crystal, symmetry, system, theory, result
Ti2InN, "R3m, No. 160", "biaxial ε∥ = -3%, (11-20) plane", DFT-r2SCAN, density of states N(E) averaged over approximately EF ± 0.2 eV 0.528 states/eV per atom; average vF 2.997 10⁵ m/s; energy relative to the unstrained structure 27.66 meV atom⁻¹; mean in-plane stress (negative in compression) -10.46 GPa
Sc3CuO, "Cmcm, No. 63", -1% [100] uniaxial strain, WC, density of states N(E) averaged over approximately EF ± 0.2 eV 0.866 states/eV per atom
Zr4Pd5In, P4/mmm, -, DFT-PBEsol, density of states N(E) averaged over approximately EF ± 0.2 eV 0.942 states/eV per atom; Hill shear modulus 18.86 GPa; isotropic Young's modulus in the Voigt–Reuss–Hill (VRH) scheme 54.06 GPa; single-crystal elastic constant C11 145.8 GPa; single-crystal elastic constant C12 131.5 GPa; single-crystal elastic constant C13 132.2 GPa
MnCo7, "Fm-3m, No. 225", "biaxial ε∥ = +0.5%, (110) plane", DFT-r2SCAN, density of states N(E) averaged over approximately EF ± 0.2 eV 0.587 states/eV per atom; spin polarization around the Fermi energy -53.49 %; largest atomic spin magnetic moment 3.245 μ_B
Ba2Au4CuGe3, "P-4m2, No. 115", -, v2-sregTM, density of states N(E) averaged over approximately EF ± 0.2 eV 0.412 states/eV per atom
Ti2RuAl2, "R3m, No. 160", -, DFT-r2SCAN, density of states N(E) averaged over approximately EF ± 0.2 eV 0.653 states/eV per atom
Cd5SSe3Te, "I4mm, No. 107", -, mBEEF, density of states N(E) averaged over approximately EF ± 0.2 eV 0.088 states/eV per atom
Y2BiO2, "I4/mmm, No. 139", -, revTPSS, density of states N(E) averaged over approximately EF ± 0.2 eV 0.121 states/eV per atom